Calculated properties

1T-NbSe2 by r2SCAN-L => N(E) within ~0.2 eV of EF 0.635 states/eV per atom, mean Fermi speed 4.261 10⁵ m/s
SnTe2 (space group R-3m) by TM => N(E) within ~0.2 eV of EF 0.591 states/eV per atom, mean Fermi speed 4.861 10⁵ m/s
Cr-Fe compound Cr2Fe (space group Fmmm, no. 69) by LDA (VWN) => N(E) within ~0.2 eV of EF 0.944 states/eV per atom, mean Fermi speed 3.693 10⁵ m/s, spin polarization near EF 5.70 %, maximum spin magnetic moment on a single atom 1.732 μ_B
Y3Ge7 (space group Cmmm) by BEEF-vdW => N(E) within ~0.2 eV of EF 0.392 states/eV per atom
CLu2S (space group R-3m, no. 166) by r2SCAN => N(E) within ~0.2 eV of EF 0.028 states/eV per atom
CrV3P4 (space group Pm), +2% biaxial strain in the (001) plane, other dimensions held by vdW-DF-cx => N(E) within ~0.2 eV of EF 0.553 states/eV per atom
Zr6CBi (space group R-3) by MS-B86bl => N(E) within ~0.2 eV of EF 0.597 states/eV per atom
Ni4In2SnSb (space group Pm), on the lattice of Cu4In2SnSb by r2SCAN => N(E) within ~0.2 eV of EF 0.574 states/eV per atom
Au-Hg-Ga compound AuHgGa2 (space group Cmcm, no. 63) by LDA => N(E) within ~0.2 eV of EF 0.357 states/eV per atom
Zr2CoNiSi2 (space group C2/m), -1.5% uniaxial strain along [100] by HSE06 => N(E) within ~0.2 eV of EF 0.355 states/eV per atom, strain energy Es 3.021 meV atom⁻¹, uniaxial stress (tension positive) -4.547 GPa
tungsten phosphide WP4 (space group C2/c, no. 15) by rMS-RPBEl => N(E) within ~0.2 eV of EF 0.090 states/eV per atom
titanium chromium carbide Ti2Cr2C3 (space group C2/m, no. 12) by r2SCAN => N(E) within ~0.2 eV of EF 0.656 states/eV per atom
Ti-Co-Ni-Cu compound TiCoNiCu (space group Pmmm, no. 47) by PBEsol => N(E) within ~0.2 eV of EF 0.243 states/eV per atom, mean Fermi speed 2.931 10⁵ m/s, Voigt–Reuss–Hill shear modulus 102.8 GPa, VRH-averaged elastic modulus E 264.7 GPa, Voigt-Reuss-Hill Poisson ratio ν_VRH 0.287, aggregate compressional wave velocity VP 6.435 km/s
La2Ru3CoPb4 (space group P-4m2) by vdW-DF3-opt2 => N(E) within ~0.2 eV of EF 0.651 states/eV per atom
ruthenium cobalt oxide RuCoO3 (space group R-3, no. 148) by PBEsol (remark: doubtful: the average over energy may be far from the value at the Fermi level itself, and can even change the other way) => N(E) within ~0.2 eV of EF 0.624 states/eV per atom, spin polarization near EF -30.51 %
In-Mn-Rh compound InMn2Rh3 (space group P4/mmm, no. 123), +1.6% strain along the [001] axis, no transverse cell relaxation by BLYP => N(E) within ~0.2 eV of EF 0.655 states/eV per atom, spin polarization near EF 69.88 %, maximum spin magnetic moment on a single atom 3.434 μ_B
palladium selenide Pd2Se3 (space group R-3m, no. 166), at the lattice parameters of Pd2Te3 by rev-vdW-DF2 => N(E) within ~0.2 eV of EF 0.428 states/eV per atom
Al4N2PSb (space group Amm2, no. 38) by r2SCAN => N(E) within ~0.2 eV of EF 0.241 states/eV per atom
Y-Co-Ga compound YCoGa5 (space group P4/mmm, no. 123), at the lattice parameters of UCoGa5 by HISS => N(E) within ~0.2 eV of EF 0.224 states/eV per atom
Ni-Pt-Ag compound NiPt4Ag3 (space group P3m1, no. 156) by MS-B86bl => N(E) within ~0.2 eV of EF 0.792 states/eV per atom, spin polarization near EF 0.16 %
Ag, (110)-plane biaxial strain: +1.5%, cell clamped out of plane by WC => N(E) within ~0.2 eV of EF 0.276 states/eV per atom, mean Fermi speed 13.88 10⁵ m/s
Rh-In-Cu compound RhInCu2 (space group Pmm2, no. 25) by MS-B86bl => N(E) within ~0.2 eV of EF 0.431 states/eV per atom
AlBiInP (space group P3m1, no. 156) by PBEsol => N(E) within ~0.2 eV of EF 0.281 states/eV per atom, mean Fermi speed 3.661 10⁵ m/s
Y-Ni-Pt compound Y4Ni3Pt (space group P4/mmm, no. 123), at the lattice parameters of Y4Rh3Pt by OFR2 => N(E) within ~0.2 eV of EF 0.650 states/eV per atom